Computed values

We ran r2SCAN+rVV10 on C2H7ClN4O4S (P-1) and found that its n-type DOS effective mass is 6.5 m_e, its electron effective density of states (Nc) at 300 K is 4.2e+20 per cm³, its splitting between the lowest and second-lowest conduction bands is 0.34 eV, its valence band DOS mass is 22 m_e, its effective density of states in the valence band at 300 K is 2.6e+21 per cm³ and its VB1–VB2 splitting is 0.08 eV. When tetragonal IrYC (P42/mmc, No. 131) is calculated with r2SCAN meta-GGA, the binding energy per atom relative to free atoms (SOC included) is 6.65 eV atom⁻¹. We ran r2SCAN+rVV10 on Sb-121 Mossbauer data on tetragonal KSb4F13 (I4/m, No. 87) and found that its Sb isomer shift relative to InSb is -6.32 mm/s, its quadrupolar coupling constant at the Sb nucleus is 16.29 mm/s, its electric field gradient V_zz at Sb is -37.2 ×10²¹ V/m² and its η_Q(Sb) is 0.14. When triclinic Mo2K2O7 (P-1, No. 2) is calculated with r2SCAN meta-GGA, the VB1–VB2 splitting is 0.01 eV.